DFT results

| compound | space group | functional | density [g/cm³] |
|---|---|---|---|
| KInBr₂ (potassium indium bromide) | Cmcm, orthorhombic | optB86b-vdW | 3.86 |